Simulation summary

r2SCAN+rVV10 run on a rearranged form of bare C54-TiSi2(001), after adsorbing 11.5 F per nm², 1.57 nm² cell (remark: a rebuilt layer, which a real surface needn't reach; from a provisional projection) finished: mean F-Si ICOHP for added F bonded to 1 Si = -9.06 eV, average covalent bond order ICOBI between F and Si for newly added F bonded to 1 Si = 0.68